optB86b-vdW gives a two-dimensional structure of VWMoS₆ (remark: doubtful: it includes the strain energy of another functional's geometry) a formation energy from the elements of -0.93 eV per atom.
PBEsol predicts that δ-Pd₂Al₃ (-1.5% (112̄0) biaxial strain) has an electronic density of states near the Fermi level (within about 0.2 eV) of 0.234 states/eV per atom and a ⟨σ∥⟩ (tension positive) of -4.285 GPa.
rev-vdW-DF2 gives Sn₂HfS₅Se in P3m1 a formation energy from the elements of -0.88 eV per atom.
PET-MAD-S 1.6 (machine-learned potential) gives ordered Si₀.₅Ge₀.₅ in P3m1 an atomic volume of 21.4 Å^3/atom.